DFT results

When a sheet of VS2 (-0.75% uniaxial strain along a shortest lattice vector) is calculated with GGA-PBEsol, the work function φ is 5.98 eV.
When a 2D sheet of cadmium nickel titanium telluride (CdNiTiTe4) (biaxial in-plane strain ε = +1.5%) is calculated with GGA-PBE (remark: doubtful), the work function φ is 4.61 eV.
When a sheet of PdNb2S6 (+1% biaxial strain in its plane) is calculated with rev-vdW-DF2, the work function φ is 5.85 eV.
We ran PBE+rVV10L on a 2D sheet of rhenium molybdenum sulfide (ReMoS4) and found that its work function φ is 4.48 eV.